Simulation summary

Compound  System  Functional  ΔE<sub>f</sub> [eV]
stishovite (SiO<sub>2</sub>)  neutral missing O atom (VO), supercell size: 24 atoms, chemical potential limit: O-rich  LDA  7.15